{"compound": "TiVCoAl", "space_group": "No. 216", "method": "LDA", "magnetization M [μB per atom]": 0.75}
{"compound": "Fe5Si3", "space_group": "Im-3m", "method": "LDA", "magnetization M [μB per atom]": 0.44, "experimental value": "Fe5Si3 (D8_8 (Mn5Si3 type), P63/mcm): saturation moment per atom 0.606 μB (0 K)"}
{"compound": "SrCuO2", "system": "slab cut parallel to the (100) plane, thickness of about 9 Å, with substitution of the outermost Cu by Ni", "method": "r2SCAN", "magnetization M [μB per atom]": 0.19}
{"compound": "CaCoF4(101) surface", "space_group": "No. 88", "system": "9.4 Å thick film", "method": "HSE06", "magnetization M [μB per atom]": 0.50}
{"compound": "PuZn2", "space_group": "No. 227", "method": "HSE06", "magnetization M [μB per atom]": 1.86}
{"compound": "Mn4CuS8", "space_group": "F-43m", "system": "(001) surface, 13.8 Å film", "method": "HSEsol", "remark": "not the ground state", "magnetization M [μB per atom]": 1.00}
{"compound": "HfVS2Se2", "space_group": "No. 8", "method": "r2SCAN+D3(BJ)-ATM", "magnetization M [μB per atom]": 0.18}
{"compound": "Co4Ni", "space_group": "No. 87", "method": "MS-PBEl", "magnetization M [μB per atom]": 1.59}
{"compound": "NbRhCoGa(110) surface", "space_group": "No. 216", "system": "4.3 Å thick film", "method": "HSE06", "magnetization M [μB per atom]": 0.05}
{"compound": "Cr2Ag2SbS6(010) surface", "space_group": "No. 12", "system": "5.4 Å thick film", "method": "PBEsol", "magnetization M [μB per atom]": 0.45}
{"compound": "Zr6Fe7(10-11) surface", "space_group": "No. 166", "system": "8.5 Å thick film", "method": "r2SCAN", "magnetization M [μB per atom]": 0.95}
{"compound": "L12 triiron aluminide", "method": "HSE03", "magnetization M [μB per atom]": 2.08, "experimental value": "Fe3Al (Fm-3m): saturation moment per atom 1.3 μB"}